r2SCAN+rVV10 predicts that the polar Pca2₁ phase of HfO2 with 12.5 cat.% Nd and compensating vacancies on 3.12% of O sites (stress-free, one quasi-random Hf28Nd4O62 cell) (remark: the polar phase is strongly distorted) has a V/N_cation of 34.22 Å3 and a mean polar displacement of the anions from their fluorite sites of 0.188 angstrom.

r2SCAN+rVV10 gives Gd-doped wurtzite Al0.83Sc0.17N with Gd on 12.5% of cation sites (stress-free, one quasi-random Al34Sc8Gd6N48 cell) a V/N_cation of 23.64 Å3, an axial ratio of 1.545 and a mean internal coordinate u of 0.3922.

r2SCAN+rVV10 predicts that Y,Si-codoped polar orthorhombic (Pca2_1) ZrO2 with Y on 12.5% and Si on 6.25% of the cation sites and compensating vacancies on 3.12% of the O sites (stress-free, one quasi-random Zr26Y4Si2O62 cell, uniform polarization reversal with oxygen crossing the cation planes, through Pbcm) has a V‡ per cation site of 33.78 Å3 and a calculated E_gap (at the transition state) of 3.84 eV.

r2SCAN+rVV10 gives polar orthorhombic (Pca21) Hf0.5Zr0.5O2 with Ca on 3.12% of the cation sites and compensating vacancies on 1.56% of the O sites ((001) film at -2% biaxial strain, one quasi-random Zr16Hf15CaO63 cell) a V/N_cation of 32.79 Å3, a mean polar displacement of the anions from their fluorite sites of 0.288 angstrom and a mean in-plane stress (tensile positive) of -9.8 GPa.

r2SCAN+rVV10 gives the polar Pca2₁ phase of Hf0.5Zr0.5O2 with 6.25 cat.% Al and compensating vacancies on 1.56% of O sites ((001) film at -3% biaxial strain, one quasi-random Hf15Zr15Al2O63 cell) a V/N_cation of 31.85 Å3, a mean polar displacement of the anions from their fluorite sites of 0.262 angstrom and a mean in-plane stress (tensile positive) of -14.6 GPa.

r2SCAN+rVV10 gives Sc-doped wurtzite AlN with Sc on 16.7% of cation sites ((0001) film at 0% biaxial strain, one quasi-random Al40Sc8N48 cell, lowest unconstrained path found for polarization reversal in 48 formula units) a V‡ per cation site of 22.13 Å3, an axial ratio c/a at the transition state of 1.589 and a calculated E_gap (at the transition state) of 3.97 eV.

r2SCAN+rVV10 gives polar orthorhombic (Pca21) Hf0.5Zr0.5O2 with Gd on 6.25% of the cation sites and compensating vacancies on 1.56% of the O sites ((111) film at +1% biaxial strain, one quasi-random Hf15Zr15Gd2O63 cell, uniform polarization reversal with oxygen crossing the cation planes, through Pbcm) (remark: 4f levels left out) a V‡ per cation site of 33.81 Å3 and a calculated E_gap (at the transition state) of 3.93 eV.

r2SCAN+rVV10 gives (Ca, Si)-codoped w-GaN with Ca on 25% and Si on 25% of cation sites (stress-free, one quasi-random Ga24Ca12Si12N48 cell, uniform polarization reversal through the layered hexagonal structure) a V‡ per cation site of 24.13 Å3, an axial ratio c/a at the transition state of 1.427 and a calculated E_gap (at the transition state) of 1.18 eV.

r2SCAN+rVV10 predicts that (Zn, Hf)-codoped w-AlN with Zn on 8.33% and Hf on 8.33% of cation sites ((0001) film at -1% biaxial strain, one quasi-random Al40Zn4Hf4N48 cell) has a V/N_cation of 21.39 Å3, an axial ratio of 1.611, a mean internal coordinate u of 0.3819 and a mean in-plane stress (tensile positive) of -4.4 GPa.

r2SCAN+rVV10 predicts that B3-type GaN:Ti with cation-site occupancies of 12.5% Ti and 4.17% compensating vacancies (stress-free, one quasi-random Ga40Ti6N48 cell) has a V/N_cation of 22.85 Å3.

r2SCAN+rVV10 gives wurtzite GaN with substitutional Mg on 18.8% of cations, charge-compensated by N vacancies on 6.25% of the N sublattice (stress-free, one quasi-random Ga39Mg9N45 cell) a V/N_cation of 23.64 Å3, an axial ratio of 1.612 and a mean internal coordinate u of 0.3863.

r2SCAN+rVV10 gives HfO2 (polar orthorhombic, No. 29) doped with Gd and Ta on 12.5% and 12.5% of the cation sites respectively (stress-free, one quasi-random Hf24Gd4Ta4O64 cell, uniform polarization reversal through the tetragonal structure) (remark: 4f levels left out) a V‡ per cation site of 33.89 Å3 and a calculated E_gap (at the transition state) of 4.30 eV.